Formula & Case & Theory & Remark & Share of the named motion in the band [%] \\
\hline
Q³ α-cristobalite SiO2(101) surface (4.9 SiOH nm⁻²) & band of the bend of OH bonded to Si (the 3rd highest in wavenumber of 3 such; 3 modes per cell) at the reacting site after the step O-H* + Si(nPr)(OMe)3 → O-Si(nPr)(OMe)2* + MeOH, computational cell 1.6 nm² in area & r2SCAN+rVV10 & the product may have lower forms & 78 \\